DFT results

formula  symmetry  system  functional  result
h-BN  #194  O–C defect pair (O_N–C_B), at the measured lattice, charge 0, Cs symmetry, atom: the defect's C, with 2 N as neighbours  r²SCAN  on-site IFC along the stiffest principal axis (rest of the lattice fixed) 35.3 eV/Å²; intermediate principal value of the onsite force-constant tensor Φii (all other atoms clamped) 32.1 eV/Å²; minimum principal value of the onsite force-constant tensor Φii (all other atoms clamped) 14.6 eV/Å²
cubic diamond (C)  -  nitrogen-vacancy (NV) center (Va_C–N_C), charge -2, nearly C3v symmetry, atom: the defect's N, with 3 C as neighbours  r²SCAN  on-site IFC along the stiffest principal axis (rest of the lattice fixed) 45.9 eV/Å²; intermediate principal value of the onsite force-constant tensor Φii (all other atoms clamped) 45.6 eV/Å²; minimum principal value of the onsite force-constant tensor Φii (all other atoms clamped) 22.3 eV/Å²
monoclinic ZrO2  P21/c  Ti on Zr's site next to interstitial O, charge +1, C1 symmetry, atom: the defect's O, with 1 O and 3 Zr as neighbours  r²SCAN  on-site IFC along the stiffest principal axis (rest of the lattice fixed) 28.7 eV/Å²; intermediate principal value of the onsite force-constant tensor Φii (all other atoms clamped) 13.6 eV/Å²; minimum principal value of the onsite force-constant tensor Φii (all other atoms clamped) 4.73 eV/Å²
cubic Y2O3  Ia-3  Al on Y's site next to F on O's site, charge 0, C1 symmetry, atom: the defect's Al, with 4 O as neighbours  r²SCAN  on-site IFC along the stiffest principal axis (rest of the lattice fixed) 21.3 eV/Å²; intermediate principal value of the onsite force-constant tensor Φii (all other atoms clamped) 18.5 eV/Å²; minimum principal value of the onsite force-constant tensor Φii (all other atoms clamped) 16.0 eV/Å²
magnesium oxide MgO  -  H–Na defect pair (Hᵢ–Na_Mg), charge 0, Cs symmetry, atom: the defect's H, with 1 O, 1 Na and 2 Mg as neighbours  r²SCAN  on-site IFC along the stiffest principal axis (rest of the lattice fixed) 45.5 eV/Å²; intermediate principal value of the onsite force-constant tensor Φii (all other atoms clamped) 4.83 eV/Å²; minimum principal value of the onsite force-constant tensor Φii (all other atoms clamped) 2.63 eV/Å²; harmonic ZPE(H) − ZPE(D) 96 meV
ferroelectric orthorhombic HfO₂  -  N–C defect pair (N_O–C_O), charge 0, at a 4-fold site of O, C1 symmetry, atom: the defect's N, with 1 C and 4 Hf as neighbours  r²SCAN  on-site IFC along the stiffest principal axis (rest of the lattice fixed) 25.4 eV/Å²; intermediate principal value of the onsite force-constant tensor Φii (all other atoms clamped) 22.0 eV/Å²; minimum principal value of the onsite force-constant tensor Φii (all other atoms clamped) 7.11 eV/Å²
4H-SiC  -  N–P defect pair (Nᵢ–P_Si), 4H polytype, charge +1, C1 symmetry, atom: the defect's N, with 1 C and 2 Si as neighbours  r²SCAN  on-site IFC along the stiffest principal axis (rest of the lattice fixed) 53.6 eV/Å²; intermediate principal value of the onsite force-constant tensor Φii (all other atoms clamped) 41.5 eV/Å²; minimum principal value of the onsite force-constant tensor Φii (all other atoms clamped) 6.34 eV/Å²
theta-Al2O3  C2/m  Si on Al's site next to interstitial H, charge 0, C1 symmetry, atom: the defect's Si, with 1 H and 4 O as neighbours  r²SCAN  on-site IFC along the stiffest principal axis (rest of the lattice fixed) 41.1 eV/Å²; intermediate principal value of the onsite force-constant tensor Φii (all other atoms clamped) 36.1 eV/Å²; minimum principal value of the onsite force-constant tensor Φii (all other atoms clamped) 32.4 eV/Å²
wurtzite GaN  P63mc  Mg on Ga's site next to interstitial F, charge 0, Cs symmetry, atom: the defect's F, with 1 N and 1 Mg as neighbours  r²SCAN  on-site IFC along the stiffest principal axis (rest of the lattice fixed) 30.0 eV/Å²; intermediate principal value of the onsite force-constant tensor Φii (all other atoms clamped) 3.78 eV/Å²; minimum principal value of the onsite force-constant tensor Φii (all other atoms clamped) 0.98 eV/Å²
bromellite (BeO)  -  B–B defect pair (B_Be–B_Be), charge -2, C1 symmetry, atom: the defect's B with the longer distance to its nearest O, with 2 O, 1 B and 1 Be as neighbours  r²SCAN  on-site IFC along the stiffest principal axis (rest of the lattice fixed) 50.0 eV/Å²; intermediate principal value of the onsite force-constant tensor Φii (all other atoms clamped) 26.1 eV/Å²; minimum principal value of the onsite force-constant tensor Φii (all other atoms clamped) 12.7 eV/Å²